Calculated properties

Calculations on a (010)-oriented surface of SrPd2Al [Pmmn, orthorhombic] (thickness t = 13.8 Å) with r2SCAN yield a vacuum work function of 3.57 eV.

Calculations on Zn3Al3Ga2 [R-3m, rhombohedral] with HISS (remark: doubtful: it relaxed to a cell whose proportions differ from the given one's by over 8%) yield a V/N of 15.9 Å^3/atom.